Calculated properties

Compound, Symmetry, System, Method, Heat of formation [eV atom⁻¹]
CaGa5Si3, P2_1/m, -, r2SCAN meta-GGA, -0.2
Ba2MoSnAs4, Pnnm, -, r2SCAN meta-GGA, -0.7
KAl5P4Te2, I-4m2, -, r2SCAN meta-GGA, -0.8
AsCsRa, F-43m, -, r2SCAN meta-GGA, -0.8
Ca2Se4Ti, Pnma, -, r2SCAN meta-GGA, -1.8
BaSrY2S5, P4/mmm, -, r2SCAN meta-GGA, -2.3
NbO3Sn, P-1, -, r2SCAN+rVV10, -2.3
Fe4P2Si2Sr, I4/mmm, -, r2SCAN meta-GGA, -0.4
KS10Sn4Y, C2/m, -, r2SCAN+rVV10, -0.9
La3MoO6, C2/m, -, r2SCAN meta-GGA, -3.1
Cu4SnTe4, I-4, no spin, r2SCAN+rVV10, 0.1
O6TiV2, Pbcn, -, r2SCAN+U, -2.7
Ge5Pt4, Pmn2_1, -, r2SCAN meta-GGA, -0.4
Ge3MgMn4, P-31m, -, r2SCAN meta-GGA, -0.1
Ag7F27Fe3GaO3Zn7, P3, -, r2SCAN meta-GGA, -2.1
Ag2CuO2, Immm, -, r2SCAN+U, -0.4